DFT results

According to r2SCAN on HSE06 geometries, La on Hf's site next to interstitial Cu in monoclinic HfO2 [P21/c] (charge -1, spin 1/2, about C1 symmetry, nucleus: O with 4 Hf at 2.10 to 2.26 Å, 2.88 Å from the atom with the most spin) (remark: this charge is never the stable one; in a test radical the isotropic part was over 25% off the all-electron value) has a ¹⁷O Fermi contact term of -19.6 MHz and an axial component of the ¹⁷O hyperfine tensor, (A∥ − A_iso)/2 of -7.57 MHz. According to RPBE on rescaled r2SCAN geometries, a single S atom inserted into amorphous Ta36Si14N50 (mean of the supercells, without zero-point correction) (remark: not checked against measurements; a cell of the glass isn't fully settled; the settled glass's own saddles weren't calculated, which makes the barrier unsure; leaves out a cell with no converged saddle; for H in metallic glasses such barriers are mostly above the measured ones; a learned potential made the glass) has an overall activation barrier per atom for permeation from triplet S2 in the gas phase of 2.65 eV. At the r2SCAN molecular dynamics level, one impact of a neutral 50 eV Ar atom on unpassivated a-Al2O3 (perpendicular impact aimed 0.1 Å from the highest Al atom, trajectory 0.10 Å from an Al lying 0.5 Å below the top and 1.69 Å from an O at the top, slab temperature 0 K) (remark: one trajectory, not a mean; a learned potential made the glass) shows a maximum depth d_max of Ar below the topmost host atom (negative above it) of -0.39 Å, a minimum over time of the distance from the projectile to the nearest Al atom of 1.33 Å, a minimum over time of the distance from the projectile to the nearest O atom of 1.95 Å, a maximum recoil energy E_r,max of Al slab atoms of 35.86 eV and a maximum recoil energy E_r,max of O slab atoms of 14.77 eV. According to optB88-vdW on rev-vdW-DF2 geometries, an ordered monolayer of the alcohol C8H18O (R-OH → RO* + H*, R = octyl, H* on a surface anion) on clean monoclinic ZrO2(001) (remark: this kind of calculation missed its lab check) has an energetically most favourable coverage on a per-molecule basis, of 2.48 and 3.73 of 3.73 molecules/nm². According to ωB97M-V/SMD//B3LYP-D4, the aqueous cleavage of the Ge-O bond of Ge(GeH3)3-OGeH3 (a cluster model of germanium's native oxide) by acid hydrolysis with H3O⁺ (3 further explicit waters, etchant at 1 mol/L, associative path) (remark: this method missed its lab check; rough, as its top isn't a saddle) has a ΔG‡ at 25 °C (maximum rise in G from the reactants or any prior minimum) of 29.4 kJ mol⁻¹, a log10 of the Eyring rate constant per bond (s⁻¹) at 25 °C and 1 M etchant of 7.6 and an Eyring log(k_2/M⁻¹ s⁻¹) per bond at 25 °C and infinite dilution of 7.6. At the HSE06 level, C_i near SiO2/4H-SiC on the polar (0001) and (0001̄) faces (model 3) (0.6 Å into the amorphous SiO2 from interface 2, the C face, (000-1), of 4H-SiC against SiO2, bonded to 1 C + 1 O at charge +2, bonded to 1 C + 1 H + 2 Si at charge -2) (remark: one site in one model; includes a wider rearrangement of the stack; the defect moves or rebonds away from this site; not converged with the cell's size; this method missed its lab check) shows a +2/+1 CTL referenced to the 4H-SiC VBM of 0.27 eV, a +2/+1 transition level below the CBM of 4H-SiC of 2.86 eV, a trap energy E_T − E_V for the +2/+1 transition, with respect to the a-SiO2 valence band of 2.89 eV, a thermodynamic transition level (+2/+1), energy below the conduction band minimum of amorphous SiO2 of 4.58 eV, a +1/0 CTL referenced to the 4H-SiC VBM of 0.86 eV and a +1/0 transition level below the CBM of 4H-SiC of 2.28 eV. According to r2SCAN, an In atom (bonded to 6 O; 3.02 Å from the defect) at interstitial H (charge +1; as a hydroxyl; nearest metals Zn at 2.6 Å, In at 2.6 Å, In at 2.7 Å, In at 2.7 Å and In at 2.8 Å) in amorphous In-Ga-Zn oxide (In:Ga:Zn = 5:1:3) (remark: such values missed their lab check, which had only other elements; a learned potential made the glass) has a ¹¹⁵In nuclear quadrupole coupling constant (C_Q) of 141 MHz and an EFG tensor asymmetry of 0.26. At the PBEsol level, the band of the symmetric Si-H stretch of SiH3 bonded to Si (2 modes per cell) at the reacting site after the step Si2H6(g) → SiH3* + SiH3* (at two neighbouring top atoms (bare Si and bare Si)) on Si(111) with adsorbed H covering the rest of the surface (cell area 1.2 nm²) (remark: the product may have lower forms) shows an intensity-weighted mean harmonic frequency of 2128 cm⁻¹. According to r2SCAN molecular dynamics, the recoil ejection of MoCl from the surface of initially clean Mo(100) with 5.1 Cl atoms added per nm² (kick along the outward normal to the group MoCl as a whole with ligands that it shared with its neighbours, which has 9 Mo-Mo and 1 Cl-Mo bonds to the surface and whose Mo lies 2.12 Å below the highest atom, 0.79 nm² cell at 0 K) (remark: not checked against measurements) has an estimated kinetic energy of outward center-of-mass motion of escaped MoCl for a recoil of 8.187 eV of 0.22 eV and an estimated kinetic energy of outward center-of-mass motion of escaped MoCl for a recoil of 10.84 eV of 3.04 eV. According to r2SCAN, near-interface Si dangling bond (back bonds: 2 N, 1 O) in Si2N2O on Si(001) (3.4 Å into the amorphous Si2N2O from interface 2, total charge 0, reaction: Si• + HF → Si-F + H) (remark: one path at one site in one model; the released atom ends up bonded, not free; an end point may not be fully relaxed; more than one step, with one saddle converged; the reactants have a lower arrangement; only H's modes are counted; not checked against measurements) has a ZPE correction to the forward barrier (H) of -0.158 eV, a ZPE correction to E_a,fwd with D in place of H of -0.111 eV, a ΔZPE of the reverse barrier with hydrogen of -0.057 eV, a zero-point vibrational energy correction to the reverse activation barrier, deuterium isotope of -0.040 eV, a ZPE correction to ΔE_rxn with ordinary hydrogen (protium) of -0.100 eV and a change in reaction energy due to zero-point energy, deuterated of -0.071 eV. According to harmonic transition-state theory on r2SCAN+rVV10//rev-vdW-DF2, the reaction HCOOH* → COOH* + H* on Rh(211) precovered with 1.7 hfac per nm² (1.78 nm² cell, hfac: hexafluoroacetylacetonate) (remark: the same calculation in rev-vdW-DF2 missed its lab check on clean surfaces' barriers; the layer has a lower arrangement that the search missed; the search may have missed a lower arrangement of the layer; the saddle is mainly another motion than the bond's breaking; the slab's lower magnetic state isn't used) has a 200 °C forward rate constant, log10(k/s⁻¹) of 8.1, a 300 °C forward rate constant, log10(k/s⁻¹) of 8.9, a 400 °C forward rate constant, log10(k/s⁻¹) of 9.5 and a log10(k_rev/s⁻¹) at 300 °C, per site at unit coverages of 1.8. According to HSE06-D3(BJ) on r2SCAN+rVV10 geometries, a bilayer of BiTeCl (Te-Bi-Cl from the bottom) midway between AbC AbC and AbC BcA stacking (bottom-up stacking notation, uppercase anions) (remark: not checked against measurements) has an electrostatic potential difference (vacuum above minus vacuum below) of -2072.1 mV. At the r2SCAN+rVV10//rev-vdW-DF2 level, the reaction AlH(CH3)2* → Al(CH3)2* + H* on Al-terminated γ-TiAl(110) precovered with 7.3 I per nm² (1.37 nm² cell) (remark: this method puts whole depositions too far uphill; the surface itself rearranges; the layer rearranges into a lower form than its reference; an adsorbed state may be short-lived; the layer has a lower arrangement that the search missed; the search may have missed a lower arrangement of the layer; may include a further rebuilding of the surface; the slab's lower magnetic state isn't used) shows a reaction energy relative to isolated adsorbed species, without coadsorbate interactions of -1.01 eV. At the HISS level, interstitial H in the near-interface region of the Al2O3/As-terminated GaAs(001) system (2.4 Å into the GaAs from interface 2, the lower As-terminated (001) face of GaAs against Al2O3, bonded to 1 As at charge +1, bonded to 1 Ga at charge -1) (remark: one site in one model; its depth differs with its charge; the same calculation in HSE06 missed its lab check) shows a spacing of the (q/q−1) and (q+1/q) charge transition levels, U_eff = ε(q/q−1) − ε(q+1/q), at q = 0 of -2.37 eV. According to HSE06, t-Hf0.5Zr0.5O2 (space group P42/nmc) co-doped with 3.12% Ga and 3.12% Sc on cation sites plus 1.56% compensating V_O per O site (fully relaxed, single Hf15Zr15GaScO63 SQS) (remark: not checked against measurements; the tetragonal cell is distorted, and is tetragonal only on average) has a shortest cell edge in the pseudocubic setting of 5.067 Å, an intermediate pseudocubic lattice parameter of 5.080 Å and a longest pseudocubic axis of 5.181 Å. At the RPBE//rev-vdW-DF2 level, the reaction Si3H8* → SiH3SiH2* + SiH3* on Co/Si-terminated CoSi(100) precovered with 3.4 CH2CHCH2 per nm² (1.17 nm² cell) (remark: the layer rearranges into a higher form than its reference, and a lower one may exist; the barrier may be far too high, as the path may not begin at the reactant's lowest pose; a lower path, on which other bonds change too, may exist) shows an E_a,rev (from separately adsorbed products) of 2.48 eV. At the r2SCAN+rVV10 level, Ga-substituted Zn0.67Mg0.33O in the zinc blende structure, 8.33% of cation sites, charge-balanced by empty cation sites (4.17% of cation sites) (fully relaxed, single Zn26Mg16Ga4O48 SQS) shows an effective coordination number (ECN) of Zn of 3.9, an average bond distance of Zn to its bonded neighbors of 1.966 Å, an effective coordination number (ECN) of Mg of 4.0, an average bond distance of Mg to its bonded neighbors of 1.959 Å, an effective coordination number (ECN) of Ga of 3.9 and an average bond distance of Ga to its bonded neighbors of 1.860 Å. According to harmonic transition-state theory on rev-vdW-DF2, the reaction Ir(EtCp)(chd)* → Ir(cyclo[C(CHCH3)CHCHCHCH])(chd)* + H* on Ir(111) precovered with 3.7 NH per nm² (1.61 nm² cell, chd: 1,3-cyclohexadiene) (remark: this method missed its lab check on clean surfaces' barriers; the layer has a lower arrangement that the search missed; the search may have missed a lower arrangement of the layer; any barrier to entering the layer is left out; may be too fast, as any rise to the separated fragments isn't counted) has a log10 of the reactive sticking coefficient at 300 °C, neglecting site blocking by the layer of -6.4. At the HSE06 on r2SCAN geometries level, a Zn atom (neighbours O at 1.96, 1.97, 2.01 and 2.02 Å; nearest metal Zn at 2.75 Å; 2.35 Å from the defect) at interstitial H (charge +1; as a hydroxyl; nearest metals Zn at 2.3 Å, In at 2.6 Å, In at 2.7 Å, In at 2.7 Å and In at 2.8 Å) in amorphous In-Zn oxide (In:Zn = 2:1) (remark: such values missed their lab check; a learned potential made the glass; the structure isn't a minimum in HSE06) shows a ⁶⁷Zn C_Q of -16.0 MHz and an EFG tensor asymmetry of 0.15. According to LDA, polar orthorhombic (Pca21) Hf0.5Zr0.5O2 with N on 3.12% of the anion sites and compensating vacancies on 1.56% of the O sites ((001) film at -2% biaxial strain, one quasi-random Hf16Zr16O61N2 cell, uniform polarization reversal through the tetragonal structure) (remark: not checked against measurements) has a polarisation switching barrier of 38.8 meV per formula unit, an energy difference between the reversed and initial states at fixed dopant positions of 13.3 meV per formula unit and a P_sp (half the switching charge along c) of 56.7 μC/cm². At the DD-r2SCAN level, a Cl–As defect pair (ClC–AsSi) in 4H-silicon carbide (energetically preferred configuration in each charge state) (remark: not checked against measurements) shows a lowest principal value of the elastic dipole tensor for q = +2, E_F = E_VBM (positive = expansive) of 15.0 eV, an intermediate principal value of the force dipole tensor (elastic dipole, positive for dilation of the crystal) in the +2 charge state, E_F at the valence band top of 23.3 eV and a most positive principal value of the elastic dipole tensor for charge state +2, Fermi level pinned at the VBM (positive for an expansive defect) of 26.9 eV. At the r2SCAN+rVV10 level, vacancy-compensated antipolar Pbca-HfO2 (3.12 cation% Al, 3.12 cation% Y, 1.56% of O sites vacant) (fully relaxed, single Hf30AlYO63 SQS) shows an effective coordination number (ECN) of O of 3.4 and an average bond distance of O to its bonded neighbors of 2.121 Å. At the HSE06 on r2SCAN geometries level, an In atom (with a share of the trapped electrons; neighbours O at 2.09, 2.14, 2.16 and 2.33 Å; nearest metal In at 2.95 Å; 2.38 Å from the defect) at an O vacancy holding one H (charge -1; as H on metal; the missing O was bonded to 3 In; nearest metals In at 1.8 Å, In at 2.1 Å, In at 2.4 Å, In at 3.4 Å and In at 3.6 Å) in amorphous In-Zn-O with In:Zn = 5:1 (remark: such values missed their lab check, which had only other elements; a learned potential made the glass; it may ionize in a larger cell; metals trap two of the electrons, and in HSE06 such forms are almost never as stable as charge +1; the sign means little, as η is near 1) shows a ¹¹⁵In nuclear quadrupole coupling constant (C_Q) of 164 MHz and an EFG tensor asymmetry of 0.95. At the r2SCAN+rVV10 level, the reaction Ga-O-H* + TiCl4 → Ga-O-TiCl3* + HCl (next cycle's ligand exchange; following O-H* + GaMe3 → O-GaMe2* + CH4 and then O-GaMe2* + H2O → O-GaMe(OH)* + CH4 and then O-GaMe(OH)* + H2O → O-Ga(OH)2* + CH4; the grafted Ga is bonded to one O and one OH of the surface) on α-cristobalite SiO2(101) with 4.9 single silanols per nm² (1.63 nm² cell) (remark: not checked against measurements; the starting surface has a lower form) shows an energy of adsorption of the unreacted species (exothermic taken as negative) of -1.16 eV, a ΔE_rxn (separated reactants → separated products) of -0.40 eV, a reaction energy at the best site found, after byproduct desorption and relative to the separated reactants of -0.48 eV, a ΔE (separated reactants → adsorbed products, before desorption) of -0.72 eV and a gaseous product desorption energy of 0.31 eV.